With HSE06 hybrid DFT, we obtain for the (10-10) surface of RbK4CuSb2 (R-3m) (8.5 Å film) a computed band gap of 0.0 eV.